Calculated properties

[r2SCAN meta-GGA] LaGa6Al (P4/mmm), Sn substituting for Ga (next to 2 Al and 3 Ga), 1 in 24: density of states within about 0.4 eV of the Fermi level = 0.321 states/eV per atom
[r2SCAN meta-GGA] Ge5Si9C2 (Pmm2), neutral Si vacancy (site 6 of 6), 32-atom cell, from the pure elements: formation energy = 3.04 eV
[MS0] Al3NiRh2 (P4/mmm), neutral Al vacancy (8-fold site), 24-atom cell, from the pure elements (remark: doubtful: it includes the strain energy of another functional's geometry): formation energy = 2.91 eV
[r2SCAN meta-GGA] AgMg3Y3Zn2 (P-62m): volume = 22.9 Å³ per atom
[mTASK] hafnium(IV) sulfide (R-3m), nanosheet, 2 layers: mean electron effective mass = 0.45 electron masses
[PET-OMAD-S (machine-learned potential)] WPt5Zn4 (P4/mmm), (101) surface, 8.3 Å film: surface energy = 1.96 J/m²
[HSE06 hybrid DFT] Hg2Zn2S3Se (Cm), (010) surface, 8.0 Å film: electron affinity = 4.07 eV
[DFT-LDA] MoTiV2 (F-43m): density of states within about 0.4 eV of the Fermi level = 1.661 states/eV per atom
[r2SCAN meta-GGA] GaScY (Pnma): lattice constant a = 7.655 Å, lattice constant b = 4.528 Å, lattice constant c = 8.218 Å, density = 4.747 g/cm³, mean distance to the nearest neighbour = 2.861 Å, shortest distance between two atoms = 2.771 Å
[DFT-LDA] Pd2Ni6N (Fm-3m): density of states within about 0.2 eV of the Fermi level = 1.347 states/eV per atom
[r2SCAN meta-GGA] TaGeSb (P4/nmm), (100) surface, 5.6 Å film: calculated band gap = 0.00 eV
[r2SCAN meta-GGA] CGe4Si4Sn (I-4m2), neutral Si-on-C antisite, 50-atom cell: density of states within about 0.4 eV of the Fermi level = 0.122 states/eV per atom